Calculated properties

formula & symmetry & case & theory & remark & result \\
\hline
TiAl$_2$Cl$_8$ & C2/c, No. 15 & neutral antisite aluminum on the titanium sublattice, relative to the pure elements, supercell of 44 atoms & SevenNet-l3i5+D3(BJ) (machine-learned potential) & - & E$_{form}$ 0.63 eV \\
Ga$_3$AlN$_3$As & Pm, No. 6 & gallium-site mercury (site 4 of 6), 1-in-12 replacement & DFT-PBEsol & doubtful & energy of substitution 1.29 eV \\
In$_6$AlP$_7$ & R3m, No. 160 & neutral vacancy on the phosphorus sublattice (site 5 of 7), 42-atom host supercell & vdW-DF-C09 & doubtful & total spin magnetic moment of the cell 0.377 Bohr magnetons; largest local spin magnetic moment μ$_{spin}$ 0.123 Bohr magnetons \\
AgSnSi$_2$Te$_4$ & P2/m, No. 10 & - & DFT-PBEsol & - & electronic density of states near the Fermi level (within about 0.4 eV) 0.333 states/eV per atom \\
Ba$_4$SSe$_3$ & R$\bar{3}$m, No. 166 & - & SOGGA & doubtful: it includes the strain energy of another functional's geometry & formation enthalpy -2.03 eV per atom \\
KGdPdO$_3$ & C2/m, No. 12 & (100) facet, t$_{film}$ = 12.5 Å & DFT-r2SCAN & - & EA 2.42 eV \\
Ba$_3$ScTa$_2$O$_9$ & P$\bar{3}$m1, No. 164 & oxygen-site hydrogen (next to 2 Ta), 1-in-18 replacement & DFT-HSE06 & - & electronic density of states near the Fermi level (within about 0.4 eV) 0.239 states/eV per atom \\
BSe & Fmm2, No. 42 & 2D sheet, thickness of 4 layers & r2SCAN+D3(BJ) & doubtful & average electron effective mass 0.31 m0 \\